Computed values

## orthorhombic Sc₆MnGa₅ (Immm)
r²SCAN results
electronic DOS in a window of about ±0.4 eV centered on the Fermi energy: 0.368 states/eV per atom

## rhombohedral Sr₂NiGe (R3m), (11-20) slab, 10.5 Å film
r²SCAN results
mean nearest-neighbour distance: 2.704 Å
height difference between the highest and lowest nuclei in the film: 8.530 Å
minimum interatomic distance: 2.305 Å